Simulation summary

| crystal | symmetry | theory | static dielectric constant |
|---|---|---|---|
| tetragonal K2RbH2F | I4/mmm, #139 | DFT-PBEsol | 7.6 |